Calculated properties

- Mn4FePd3 (I4/mmm): r²SCAN largest atomic moment 4.08 μB, magnetisation 0.18 T, size of the spin polarisation at Fermi level 74 %, lead of parallel spins over the best other order -75 meV per magnetic atom